Compound; Space group; Theory; Shear modulus [GPa]; E-modulus [GPa]
TaMoC; Pca2_1; r²SCAN; 156; 397
NiTi2N2; I4/mmm; r²SCAN; 155.4; 388